Simulation summary

formula & case & functional & remark & result \\
\hline
gaseous HfBr3 & name: hafnium tribromide & binary-encounter-Bethe (BEB) theory on Hartree-Fock orbitals with an ωB97M-V threshold & not checked against measurements; Hartree-Fock's electronic state may differ from DFT's & total electron-impact ionization cross section at 50 eV 15.3 Å²; total electron-impact ionization cross section at 70 eV 15.5 Å²; total electron-impact ionization cross section at 100 eV 14.5 Å²; total electron-impact ionization cross section at 200 eV 11.0 Å²; total electron-impact ionization cross section at 500 eV 6.19 Å²; total electron-impact ionization cross section at 1000 eV 3.69 Å² \\
monoclinic HfO2(010) between TiN(001) electrodes with 3.7 more O per nm² & O atom (bonded to 1 Al at 1.84 Å and 2 Hf at 2.02 to 2.15 Å; bonded to the added Al; 4.1 Å into the monoclinic HfO2(010) from the electrode's outer plane) at Al on Hf's site (3.3 Å into the monoclinic HfO2(010) from the electrode's outer plane) in a stack & r2SCAN & one small model of the interface & Bader charge of O (ground state) -1.44 e; gain of electrons on the atom with a core hole (in the bands within about 1 eV of the Fermi level) 0.00 \\
CCCO adsorbed on the Cu(111) surface & - & rev-vdW-DF2 & - & shortest bond from adsorbate C to surface Cu 1.98 Å; longest C-C bond length within the adsorbate 1.30 Å; C-O bond length within the adsorbate 1.18 Å \\
SiO2 on strained Si0.75Ge0.25(110) lattice-matched in plane to Si & Si atom (bonded to 4 O at 1.61 to 1.63 Å; 5.5 Å into the amorphous SiO2 from the interface) in a stack & HSE06 ΔSCF & atoms' shifts narrowly missed their lab check; one small model of the interface; the frozen core made Si's shifts 12% too large in test molecules; includes this model's interface dipole & core-level Si 2p binding-energy shift (relative to the mean line inside the Si0.75Ge0.25) 3.87 eV \\
[YF3(H2O)4] in water & capped octahedral, singlet & B3LYP-D4/C-PCM with no outer waters & - & highest harmonic wavenumber 3839 cm-1 \\
S–Ni pair (neutral atoms, isolated) & most stable electronic state found, E = 0 for the dissociated atoms & scalar-relativistic ωB97M-V & not checked against measurements & interaction energy (1.8 Å apart) -2.960 eV \\
F occupying the oxygen site in amorphous 2:1:3 In-Ga-Zn oxide & at an O site with original bond lengths of 1.88 and 1.92 Å (Zn–O) and 2.04 Å (In–O), E_F at the CBM, relative to ½F2 and ½O2 & DD-PBE0 & a learned potential made the glass; not checked against measurements; one site in one model & formation energy (charge +1) -0.75 eV; formation energy (charge -1) 0.05 eV \\
an O vacancy with added F near the interface of amorphous HfO2 on amorphous InGaZnO4 & 0.8 Å into the amorphous InGaZnO4 from interface 1 & HISS & one site in one model; includes a wider rearrangement of the stack; not checked against measurements & binding energy (positive if bound) relative to a free F atom (charge +1 before and after) 6.06 eV \\
the aqueous cleavage of the Si-O bond of Si(CH3)2-O in the ring Si(CH3)2O(SiH2O)2 (a cluster model of a low-k organosilicate) by HF & 3 further explicit waters, etchant at 1 mol/L, associative path & PBE0-D3(BJ)/SMD//B3LYP-D4 & this method missed its lab check & Gibbs energy barrier at 25 °C (largest rise from the reactants or any minimum reached first) 92.1 kJ/mol; log10 of the Eyring rate per bond in s⁻¹ (25 °C, 1 mol/L of etchant) -3.3 \\
hydroxylated monoclinic ZrO2(-111), with 4.5 bridging OH per nm² & C atom (in C4H10O3P; bonded to 2 H and 2 C; one of 2 alike) of reacted BuPO3H2 (split into C4H10O3P (on Zr) and H (on O)), coverage 0.75 per nm² & HSE06 ΔSCF on r²SCAN+rVV10 geometries & its lab check passed, but had no case like this; other products may be lower & core-level C 1s binding energy (from the vacuum level of the adsorbate-free surface, calibrated to one measured line) 289.97 eV \\
wurtzite ZnO doped with La (4.17% of cation sites), charge-compensated by cation vacancies (2.08% of cation sites) & zero pressure, one Zn45La2O48 SQS & LDA & the same calculation in HSE06 missed its lab check & theoretical band gap (counting any defect levels) 1.02 eV \\
bare Mo(110) slab & reaction MoO2Cl2 → MoO2Cl* + Cl* at a full inhibitor layer of butyl(dimethylamino)dimethylsilane (bound by SiMe2(nBu)(NMe2) → SiC8H20N* + ½ H2; 2.0 per nm²), less one molecule per cell,, in-plane cell area 1.54 nm², pressure of the gas 10 Pa & transition-state theory on rev-vdW-DF2//r²SCAN+rVV10 & not checked against measurements; an upper limit; with estimated vibrations & log10 of the net rate per site in s⁻¹, ignoring competing reactions (250 °C) 4.2; log10 of the net rate per site in s⁻¹, ignoring competing reactions (400 °C) 4.2; log10 of the net rate per site in s⁻¹, ignoring competing reactions (550 °C) 4.1 \\
subsurface interstitial B under the Ru/Si-terminated CsCl-type RuSi(110) surface & 1.4 B atoms/nm², most stable site 2.15 to 4.3 Å deep & RPBE on rescaled rev-vdW-DF2 geometries & the same calculation in rev-vdW-DF2 missed its lab check on pure metals & absorption energy (B taken from gaseous BH3 minus 3/2 H2, negative if exothermic) 0.88 eV; energy relative to B on the surface 0.74 eV \\
amorphous SiO2 with 4.1×10¹⁴ OH/cm² & bis(tert-butylimido)bis(dimethylamido)molybdenum adsorbed on a full inhibitor layer of butylphosphonic acid (bound by BuPO3H2 + OH* → PC4H10O3* + H2O; 3.4 per nm²), supercell area of 1.45 nm² & r²SCAN+rVV10 & not checked against measurements; one patch of a glass that a learned potential made; the slab has a lower form & molecular adsorption energy (negative if bound) -0.94 eV \\
wurtzite Al0.67Sc0.33N in which Zn replaces 12.5% of the cations and 4.17% of the N sites are left vacant for charge compensation & zero pressure, one Al26Sc16Zn6N46 SQS, single-domain state & LDA & not checked against measurements & elastic constant C11 264 GPa; elastic constant C12 146 GPa; elastic constant C13 124 GPa; elastic constant C33 167 GPa; elastic constant C44 90 GPa \\
4H-carborundum & diffusion of the B_Si-V_Si complex, path: the lowest for long-range travel within one plane, charge -2 & r2SCAN & a rival form or path lies close; the pair may not be bound; the supercell may bias an open shell's anisotropy; not checked against measurements & migration barrier at a hydrostatic volume change of -1.5% 3.451 eV; migration barrier at a hydrostatic volume change of +1.5% 3.464 eV; migration barrier at -2% biaxial strain in the (001) plane 3.316 eV; migration barrier at +2% biaxial strain in the (001) plane 3.548 eV; migration barrier at -1% strain under uniaxial stress along [100] in the most favourable orientation 3.354 eV; migration barrier at +1% strain under uniaxial stress along [100] in the most favourable orientation 3.452 eV \\